Simulation summary

crystal  symmetry  functional  result
Y4SeS3  P63/mmc  DFT (r2SCAN)  mean net atomic charge of Y from Bader analysis 1.71 e; mean net atomic charge of Se from Bader analysis -1.53 e; mean net atomic charge of S from Bader analysis -1.76 e
Ca2TiRh5Si2  P4/mbm  DFT (r2SCAN)  mean net atomic charge of Ca from Bader analysis 1.34 e; mean net atomic charge of Ti from Bader analysis 1.46 e; mean net atomic charge of Rh from Bader analysis -1.10 e; mean net atomic charge of Si from Bader analysis 0.69 e